With rev-vdW-DF2, we obtain for the band of the Hf-O stretch of O bonded to Hf and two La (one mode per cell) at the reacting site after the step HfCl4 → HfCl3* + Cl* on bare h-La2O3(0001) (simulation cell of 1.2 nm²) (remark: not checked against measurements; other bonds also changed, which the equation doesn't show; the product may have lower forms) an infrared band strength per cell for out-of-plane polarisation of 99 km/mol.

With ωB97M-V/SMD//B3LYP-D4, we obtain for the aqueous cleavage of the Si-H bond of Si(SiH3)3-H (a cluster model of silicon) by OH⁻ (1 further explicit water, etchant at 1 mol/L, associative path) (remark: this method missed its lab check; with so few waters the separated reactants lie too high, so the etchant seems too reactive) a ΔE_el(separated reactants → reactant complex) of -14.2 kJ/mol, an electronic energy of the first transition state (Si-O bond formation) relative to the separated reactants of -20.7 kJ/mol, an electronic energy of the adduct intermediate relative to the separated reactants of -42.5 kJ/mol, an E_el(TS2, Si–H breaking and H transfer) − E_el(separated reactants) of 7.1 kJ/mol and a product complex (PC) electronic energy relative to infinitely separated reactants of -82.4 kJ/mol.